Calculated properties

Crystal, Space group, Functional, Result
Mg2N2Ti, "P-3m1, #164", linear response in r²SCAN, electron-phonon coupling constant λ 0.36
CdMoO6Te, "P-42_1m, #113", DFT (r2SCAN), ε_s 24.5
CoRuSc4, "I422, #97", DFT (r2SCAN), maximum local magnetic moment 0.70 Bohr magnetons; saturation magnetization 0.00 T; absolute spin polarisation at the Fermi level 0.00 %; min(E_non-FM) − E_FM -4 meV per magnetic atom
AgBe2GaSe4, "I-42m, #121", DFT (r2SCAN), E_form -0.68 eV/atom
K2O3Pb, "Cmc2_1, #36", Boltzmann equation in r²SCAN, wave-like tunneling fraction of the lattice thermal conductivity at 300 K from the Boltzmann transport equation with r2SCAN 14.87 %; max-to-min anisotropy ratio of the phonon thermal conductivity at 300 K from r²SCAN BTE calculations 2.15; smallest eigenvalue of the κ_L tensor at 300 K (r2SCAN-BTE) 1.21 W/m·K; r2SCAN Boltzmann-equation mean phonon linewidth relative to frequency at 300 K 4.80 %; r²SCAN-calculated mean κ_ph at 300 K 1.7 W/m·K
La2Th3, R-3m, "Ziman's formula (on r²SCAN's electron-phonon coupling, with PBEsol's spin-orbit correction)", r2SCAN phonon-limited temperature coefficient of resistivity α at 300 K with any correction for spin-orbit coupling 0.338 % per K
Al2Bi6Ca5, "Pbam, #55", DFT (r2SCAN), magnetic moment 0.00 Bohr magnetons per atom
Re2Ta2W3, "I4/mmm, #139", DFT (r2SCAN), shear modulus of elasticity 149 GPa; elastic modulus 385 GPa